DFT results

compound & space group & theory & result \\
\hline
C8H7Cl2N3S & P-1 & r²SCAN+rVV10 shifted to the HSE06 gap & long-wavelength index of refraction 1.95; optical dielectric constant 3.79; index of refraction at 589 nm 2.08; optical birefringence (λ → ∞) 0.758; 589 nm birefringence 1.011; photon energy at which the direct absorption coefficient reaches 1 μm⁻¹ 3.28 eV \\
C$_8$H$_{12}$N$_2$O$_3$ & P$\bar{1}$, #2 & r²SCAN+rVV10 shifted to the HSE06 gap & long-wavelength index of refraction 1.75; optical dielectric constant 3.06; index of refraction at 589 nm 1.80; optical birefringence (λ → ∞) 0.374; 589 nm birefringence 0.431; Abbe number 19 \\
SrPb$_3$F$_8$ & I4/mmm, #139 & r2SCAN & E$_{hull}$ 0.0 meV/atom; cohesive energy 4.42 eV/atom; ρ 7.00 g/cm^3; formation energy with SOC -2.882 eV/atom \\
Cs$_2$AgCeCl$_6$ & Fm$\bar{3}$m, #225 & r²SCAN+U & depth of the opposite-spin VBM below the overall VBM 1.00 eV; CBM offset between the two spin channels 0.88 eV \\
ScCo$_4$Cu & F$\bar{4}$3m, #216 & r2SCAN & enthalpy of formation -0.08 eV/atom \\
Zr$_2$Cr$_3$Mn & C2/m, #12 & r2SCAN & enthalpy of formation 0.03 eV/atom \\
Y$_7$Fe$_2$Te$_2$ & Imm2, #44 & r2SCAN & electric field gradient V$_{zz}$ at Fe 3.31 ×10²¹ V/m²; quadrupole asymmetry parameter for iron 0.29 \\
CaRhIr$_2$B$_2$ & Cmmm, #65 & r2SCAN & ε′(633 nm) 8.3; absorptive part ε$_2$ of the complex permittivity for 633 nm light 14 \\
Mg$_6$MnCrO$_8$ & P4/mmm, #123 & r²SCAN+U & reflectivity at 450 nm 8 %; reflectivity at 550 nm 7 %; reflectivity at 633 nm 5 %; reflectivity at 650 nm 5 % \\
SrRu4Sb12 & Im-3 & r2SCAN & imaginary part of the dielectric constant due to interband transitions at 3 eV 25; imaginary part of the dielectric constant due to interband transitions at 5 eV 10 \\
Sc3Ni3Zn & Cmcm & r2SCAN & Bader partial charge averaged over Sc sites 1.48 e; Bader partial charge averaged over Ni sites -1.33 e; Bader partial charge averaged over Zn sites -0.44 e \\
ScMgRh$_4$Ga$_2$ & P4/mmm, #123 & r2SCAN & DOS(E$_F$) 0.22 per eV per atom \\
LiMnO$_4$·3H$_2$O & P6$_3$mc, #186 & r²SCAN+rVV10 & Bader partial charge averaged over Li sites 0.91 e; Bader partial charge averaged over Mn sites 2.08 e; Bader partial charge averaged over O sites -0.96 e; Bader partial charge averaged over H sites 0.62 e \\
LiCePO & P4/nmm, #129 & HSE06 & theoretical energy band gap 0.52 eV \\
Cs$_2$CaMnBr$_6$ & P$\bar{3}$m1, #164 & r²SCAN+U+rVV10 & paramagnetic Curie–Weiss temperature -6.4 K \\
Ba$_2$In$_2$Sn$_7$ & C2/m, #12 & r2SCAN & bare Drude plasma energy 2.68 eV; minimum principal-axis bare plasma energy ħω_p,min 2.30 eV; position of the lowest plasmon resonance 11.22 eV; LSPR quality factor −ε′/ε″ (λ = 633 nm) 0.10; solar absorptance of an opaque sample 39 %; visible transmittance T$_{vis}$ at a film thickness of 10 nm 20 % \\